First-principles data

formula & system & method & remark & result \\
\hline
CH$_3$CH$_2$I* → CH$_2$CH$_2$I* + H* on Ru(0001) precovered with 2.0 CH$_2$CHCHCH$_2$/nm² & surface cell area 1.02 nm² & rev-vdW-DF2 & this method missed its lab check on clean surfaces' barriers; any barrier to entering the layer is left out; the saddle is mainly another motion than the bond's breaking; further bonds break past the saddle; the top lies below the separated reactants or products & E$_a$,app (from the gas-phase reactant) -1.07 eV \\
CH$_3$CH$_2$I* → C$_2$H$_5$* + I* on Cp-precovered Mo(110) (2.3 Cp/nm²) & surface cell area 1.75 nm² & r²SCAN+rVV10//rev-vdW-DF2 & the same calculation in rev-vdW-DF2 missed its lab check on clean surfaces' barriers; any barrier to entering the layer is left out & E$_a$,app (from the gas-phase reactant) -1.15 eV \\
reaction Rh(hfac)(CO)2* → Rh(CO)2* + hfac* on Rh(111) precovered with 23.5 B per nm² & 1.57 nm² cell, hfac: hexafluoroacetylacetonate & RPBE//rev-vdW-DF2 & the layer has a lower arrangement that the search missed; the saddle has no imaginary mode on a rigid slab; the surface itself rearranges; the search may have missed a lower arrangement of the layer; DFT didn't follow the whole path; an earlier saddle may be higher & E$_a$,app (from the gas-phase reactant) -0.35 eV; transition-state destabilisation relative to the clean surface, both energies referenced to the gas (positive = less stable) -0.82 eV \\